- B3Cd5IO9 [Cm, no. 8]: r²SCAN net moment 0.00 μB per atom
- CaY3 [Pm-3m, no. 221]: r²SCAN net moment 0.00 μB per atom